Simulation summary

formula, case, theory, remark, defect formation energy [eV]
Si3H, "neutral Si vacancy defect (site 2 of 3) in a sheet, 32-atom cell, H-rich growth conditions", DFT (PBEsol), doubtful, 2.80